First-principles data

MgHg2ZnSe4 (I-42m) was studied in GGA-PBEsol, where its energy relative to the Pmm2 order equals 1.802 meV/atom.